Crystal	System	Functional	Remark	Distance from the Mn atom to its nearest neighbour, Se (charge +2) [Å]
rhombohedral Bi2Se3	Mn in an interstitial position	DD-RSH-CAM	this charge state isn't settled	2.73